harmonic transition-state theory on r²SCAN+rVV10//rev-vdW-DF2 gives the bimolecular surface reaction of RuCl2(CO)3 and AlH3 adsorbates to RuCl(CO)3 and AlH3Cl adsorbates on the (0001) face of ruthenium (remark: the same calculation in rev-vdW-DF2 missed its lab check on barriers; the saddle has no imaginary mode on a rigid slab; the saddle is mainly another motion than the bond's breaking) a log10 of the forward rate constant in s⁻¹ (200 °C, per site at unit coverages) of 9.3, a log10 of the forward rate constant in s⁻¹ (300 °C, per site at unit coverages) of 9.8, a log10 of the forward rate constant in s⁻¹ (400 °C, per site at unit coverages) of 10.2 and a log10 of the backward rate constant in s⁻¹ (300 °C, per site at unit coverages) of -1.4.
harmonic transition-state theory on RPBE//rev-vdW-DF2 predicts that the reaction Ta(CH3)* → Ta(CH2)* + H* on Al-terminated Al3Ta(110) (remark: the barrier may be too low, as DFT didn't follow the whole path) has a log10 of the forward rate constant in s⁻¹ (200 °C) of 4.8, a log10 of the forward rate constant in s⁻¹ (300 °C) of 6.1, a log10 of the forward rate constant in s⁻¹ (400 °C) of 7.0 and a log10 of the backward rate constant in s⁻¹ (300 °C, per site at unit coverages) of 9.8.
harmonic transition-state theory on r²SCAN+rVV10//rev-vdW-DF2 predicts that the reaction TaBr5* + SiI3* → TaBr4* + SiBrI3* on Si-terminated TaSi2(10-12) (remark: the same calculation in rev-vdW-DF2 missed its lab check on barriers; the barrier may be far too high, as the path may not begin at the reactant's lowest pose; only an estimate, as no saddle converged) has a log10 of the forward rate constant in s⁻¹ (200 °C, per site at unit coverages) of 1.6, a log10 of the forward rate constant in s⁻¹ (300 °C, per site at unit coverages) of 3.6, a log10 of the forward rate constant in s⁻¹ (400 °C, per site at unit coverages) of 5.0 and a log10 of the backward rate constant in s⁻¹ (300 °C, per site at unit coverages) of 8.3.
harmonic transition-state theory on RPBE//rev-vdW-DF2 predicts that the reaction cyclo[C(CH)CHCHCHCH]* → cyclo[CCHCHCHCH]* + CH* on Ni-terminated δ-Ni2Si(100) (axes b < a < c) has a log10 of the forward rate constant in s⁻¹ (200 °C) of -8.5, a log10 of the forward rate constant in s⁻¹ (300 °C) of -4.7, a log10 of the forward rate constant in s⁻¹ (400 °C) of -2.1 and a log10 of the backward rate constant in s⁻¹ (300 °C, per site at unit coverages) of 3.8.
harmonic transition-state theory on rev-vdW-DF2 predicts that the reaction BF2* → BF* + F* on Ir(211) (remark: this method missed its lab check on barriers) has a log10 of the forward rate constant in s⁻¹ (200 °C) of 3.2, a log10 of the forward rate constant in s⁻¹ (300 °C) of 4.8, a log10 of the forward rate constant in s⁻¹ (400 °C) of 5.8 and a log10 of the backward rate constant in s⁻¹ (300 °C, per site at unit coverages) of 5.7.
harmonic transition-state theory on optB88-vdW//rev-vdW-DF2 gives the reaction Rh(C2H4)F5* → RhF5* + C2H4* on Rh(111) (remark: the same calculation in rev-vdW-DF2 missed its lab check on barriers) a log10 of the forward rate constant in s⁻¹ (200 °C) of 0.1, a log10 of the forward rate constant in s⁻¹ (300 °C) of 2.6, a log10 of the forward rate constant in s⁻¹ (400 °C) of 4.4 and a log10 of the backward rate constant in s⁻¹ (300 °C, per site at unit coverages) of -1.2.
harmonic transition-state theory on optB88-vdW//rev-vdW-DF2 predicts that the reaction MoO(Cp)* → Mo(Cp)* + O* on Mo(110) (remark: the same calculation in rev-vdW-DF2 missed its lab check on barriers; the barrier may be too low, as DFT didn't follow the whole path) has a log10 of the forward rate constant in s⁻¹ (200 °C) of 6.4, a log10 of the forward rate constant in s⁻¹ (300 °C) of 7.4, a log10 of the forward rate constant in s⁻¹ (400 °C) of 8.2 and a log10 of the backward rate constant in s⁻¹ (300 °C, per site at unit coverages) of 6.7.
harmonic transition-state theory on r²SCAN+rVV10//rev-vdW-DF2 gives the reaction Ir(Me-amd)* + H* → Ir* + HMe-amd* on Al/Ir-terminated IrAl(110) (HMe-amd: N,N'-dimethylacetamidine, Me-amd: N,N'-dimethylacetamidinate) (remark: the same calculation in rev-vdW-DF2 missed its lab check on barriers) a log10 of the forward rate constant in s⁻¹ (200 °C, per site at unit coverages) of -4.9, a log10 of the forward rate constant in s⁻¹ (300 °C, per site at unit coverages) of -2.2, a log10 of the forward rate constant in s⁻¹ (400 °C, per site at unit coverages) of -0.2 and a log10 of the backward rate constant in s⁻¹ (300 °C, per site at unit coverages) of 8.9.